## TaNbN (P3m1), (11-20) surface, 7.7 Å film
PW91 results
remark: doubtful: it includes the strain energy of another functional's geometry
surface energy per unit area: 2.77 J/m2